{"compound": "rutile magnesium fluoride", "space_group": "P4₂/mnm, no. 136", "system": "B replacing F", "method": "DD-RSH-CAM", "remark": "this charge state isn't settled", "minimum B–Mg interatomic distance in charge state -1 [Å]": 2.19, "distance of the B atom from the lattice site, charge -1 [Å]": 0.51, "minimum B–Mg interatomic distance in charge state -2 [Å]": 2.23, "distance of the B atom from the lattice site, charge -2 [Å]": 1.20, "minimum B–Mg interatomic distance in charge state -3 [Å]": 2.20, "distance of the B atom from the lattice site, charge -3 [Å]": 1.39}